[DD-RSH-CAM] ordered Ga₀.₈₇₅Al₀.₁₂₅As in #216, Zn replacing Ga, an ordered alloy, on the 24g site with 4 As neighbours at a mean 2.46 Å: minimum Zn–As interatomic distance in charge state -1 = 2.45 Å, Δr(Zn) from the lattice site, q = -1 = 0.01 Å